First-principles data

Formula  Space group  Case  Theory  Remark  Result
ScHfAg4  #123  -  PBEsol  -  density of states within about 0.2 eV of the Fermi level 0.451 states/eV per atom; shear modulus (Hill average) 33.17 GPa; Young's modulus (Hill average) 91.16 GPa; elastic constant C11 134.3 GPa; elastic constant C12 129.9 GPa; elastic constant C13 88.38 GPa
ScInN2  #160  -  PBEsol  -  lowest optical phonon at the zone centre (negative if imaginary) 66.73 cm⁻¹
TaCoCu4  #216  using the TaIrCu4 cell parameters  LDA  -  density of states within about 0.2 eV of the Fermi level 0.411 states/eV per atom; largest spin moment on one atom 0.000 μB
La3CuO6  P2/m  -  DD-r2SCANH  -  calculated band gap 2.7 eV
Na2SrSiO4  I-42m  -  PBEsol+D3  -  electron effective mass 0.41 m_e
RaS2  C2/c  -  PBEsol  -  formation energy -1.4 eV/atom
AuCu4In2Sn  #25  -  r2SCAN  doubtful: the cell and its end members may not have kept one structure  energy of mixing from AuCu4Sn3 and AuCu4In3 in the Pmm2 structure -9.719 meV/atom
HfZr2TiN4  #187  -  PBEsol  -  density of states within about 0.2 eV of the Fermi level 0.285 states/eV per atom; shear modulus (Hill average) 156.8 GPa; Young's modulus (Hill average) 394.3 GPa; elastic constant C11 518.7 GPa; elastic constant C12 151.2 GPa; elastic constant C13 129.8 GPa